Simulation summary

| formula | case | functional | remark | effective correlation energy U for defect charge q = +1 [eV] |
|---|---|---|---|---|
| silicon vacancy close to the interface between a SiO2 overlayer and 4H-SiC(1-100) | 1.1 Å deep in the 4H-SiC at interface 2, bonded to 3 C atoms and 1 O atoms | HISS | one site in one model; the defect moves or rebonds away from this site; the same calculation in HSE06 missed its lab check | 0.54 |